Computed values

As substituting for P in Hf2PSe (R3m) (14.3% As) was studied in LDA, where its density of electronic states g(E) within roughly 0.4 eV on either side of the Fermi level equals 0.555 states/eV per atom.
Within PBEsol, Ga on the Zn site (GaZn) in Zn2Pd9Hf (P4/mmm) (site fraction 1/4) is found to have a density of electronic states g(E) within roughly 0.4 eV on either side of the Fermi level of 0.747 states/eV per atom.
AlCoRuHf (F-43m) was studied in r²SCAN, where its density of electronic states g(E) within roughly 0.4 eV on either side of the Fermi level equals 0.156 states/eV per atom.
Within HSEsol, NiFeAs (P-62m) (remark: not the ground state) is found to have a density of electronic states g(E) within roughly 0.4 eV on either side of the Fermi level of 0.254 states/eV per atom, a spin polarization ratio near the Fermi energy of 22.68 % and a max. atomic spin moment m_s of 3.055 μB.
Within mBEEF, Ag on the vanadium site (Ag_V) in CV2 (P-3m1) (site fraction 1/18) is found to have a density of electronic states g(E) within roughly 0.4 eV on either side of the Fermi level of 0.520 states/eV per atom.
Within HSE12s, Cu10Sn5Te14I (P1) (remark: doubtful: the average over energy may be far from the value at the Fermi level itself, and can even change the other way) is found to have a density of electronic states g(E) within roughly 0.4 eV on either side of the Fermi level of 0.143 states/eV per atom.
A neutral Mg-on-Y antisite defect (MgY) in Zn3YMg3 (P63/m) (28 atoms per supercell) was studied in SOGGA, where its density of electronic states g(E) within roughly 0.4 eV on either side of the Fermi level equals 0.406 states/eV per atom.
Within MS0, SnGaBiTe (R3m) is found to have a density of electronic states g(E) within roughly 0.4 eV on either side of the Fermi level of 0.112 states/eV per atom.
Within PBEsol, Zn on the Mg site (ZnMg) (10-fold site) in SnAuMg4 (R-3m) (site fraction 1/16) is found to have a density of electronic states g(E) within roughly 0.4 eV on either side of the Fermi level of 0.372 states/eV per atom.
Within LDA, Pb on the Sn site (PbSn) in Sn2IrZr6 (P-62m) (site fraction 1/6) is found to have a density of electronic states g(E) within roughly 0.4 eV on either side of the Fermi level of 1.035 states/eV per atom.
Ni2B (Fm-3m) was studied in MS-PBEl, where its density of electronic states g(E) within roughly 0.4 eV on either side of the Fermi level equals 0.399 states/eV per atom.
Within optPBE-vdW, P on the Si site (PSi) (site 9 of 10) in Sn3GeSi10 (Cm) (site fraction 1/50) is found to have a density of electronic states g(E) within roughly 0.4 eV on either side of the Fermi level of 0.159 states/eV per atom.
Within rev-vdW-DF2, Sr3YPd8 (Cm) is found to have a density of electronic states g(E) within roughly 0.4 eV on either side of the Fermi level of 0.541 states/eV per atom.
Within rev-vdW-DF2, Lu on the Sc site (LuSc) in Pd3Sc3Mg2 (P63/mcm) (site fraction 1/12) is found to have a density of electronic states g(E) within roughly 0.4 eV on either side of the Fermi level of 0.748 states/eV per atom.
Within HSE06, In on the Pd site (InPd) (8-fold site) in Pd3CaSr2Sb4 (C222) (site fraction 1/9) is found to have a density of electronic states g(E) within roughly 0.4 eV on either side of the Fermi level of 0.320 states/eV per atom.
Within PBEsol, Ga6Fe6Sc (C2/m) (remark: doubtful: it relaxed to a cell whose proportions differ from the given one's by over 8%) is found to have a density of electronic states g(E) within roughly 0.4 eV on either side of the Fermi level of 0.564 states/eV per atom, a spin polarization ratio near the Fermi energy of -25.02 % and a max. atomic spin moment m_s of 1.863 μB.
Within BEEF-vdW, Hf3Ag (Pm-3n) is found to have a density of electronic states g(E) within roughly 0.4 eV on either side of the Fermi level of 1.122 states/eV per atom.
Cu on the Pd site (CuPd) in Sn3Ag5Au3Pd (P3m1) (site fraction 1/4) was studied in HISS, where its density of electronic states g(E) within roughly 0.4 eV on either side of the Fermi level equals 0.284 states/eV per atom.
Within PBEsol, a neutral Fe vacancy defect (VFe) in Ga2CuRh4Fe (P4/mmm) (32 atoms per supercell) is found to have a density of electronic states g(E) within roughly 0.4 eV on either side of the Fermi level of 0.764 states/eV per atom, a spin polarization ratio near the Fermi energy of -1.56 %, a total spin moment per cell of 13 μB and a max. atomic spin moment m_s of 3.192 μB.
Within HSE06, RuCrMo2N4 (P-3m1) is found to have a density of electronic states g(E) within roughly 0.4 eV on either side of the Fermi level of 0.406 states/eV per atom.
Pb on the Al site (PbAl) (next to 6 Al, 2 Cu, 4 Ni and 2 Pt) in Al6Cu3Ni2Pt (Fmm2) (site fraction 1/12) was studied in BEEF-vdW, where its density of electronic states g(E) within roughly 0.4 eV on either side of the Fermi level equals 0.256 states/eV per atom.
Within r2SCAN+rVV10, Ni on the Co site (NiCo) in PdCo4Zr (F-43m) (site fraction 1/16) is found to have a density of electronic states g(E) within roughly 0.4 eV on either side of the Fermi level of 0.946 states/eV per atom, a spin polarization ratio near the Fermi energy of -61.97 %, a total spin moment per cell of 23.72 μB and a max. atomic spin moment m_s of 1.828 μB.
Within mBEEF, a neutral Si vacancy defect (VSi) in Al3CoY3Si2 (P31m) (27 atoms per supercell) is found to have a density of electronic states g(E) within roughly 0.4 eV on either side of the Fermi level of 0.388 states/eV per atom.
Ti4V3C2N5 (P-1) was studied in PBEsol, where its density of electronic states g(E) within roughly 0.4 eV on either side of the Fermi level equals 0.470 states/eV per atom.